DFT results

1. Co3VSe4 (P-43m, no. 215): r²SCAN enthalpy of formation -0.31 eV/atom
2. NaAgGa2S2Te2 (C2): r²SCAN enthalpy of formation -0.69 eV/atom